When the strontium indium phosphide Sr8In2P (#12) is calculated with r2SCAN, the Sr 4d projected DOS at the Fermi level (states/eV per Sr atom) is 0.45, the In 5s projected DOS at the Fermi level (states/eV per In atom) is 0.018, the In 5p projected DOS at the Fermi level (states/eV per In atom) is 1.01 and the P 3p projected DOS at the Fermi level (states/eV per P atom) is 0.065.